Calculations on an O atom (bonded to 4 In; 3.67 Å from the defect) at an O vacancy holding one H (charge -1; as H on metal; the missing O was bonded to 2 Ga and 1 Zn; nearest metals In at 2.0 Å, In at 2.1 Å, In at 2.4 Å, Ga at 2.8 Å and Ga at 3.5 Å) in amorphous-phase InGaZnO<sub>4</sub> with HSE06 on r2SCAN geometries (remark: such values missed their lab check; a learned potential made the glass; it may ionize in a larger cell; metals trap two of the electrons, and in HSE06 such forms are almost never as stable as charge +1) yield a quadrupole coupling C_Q of ¹⁷O of -1.19 MHz.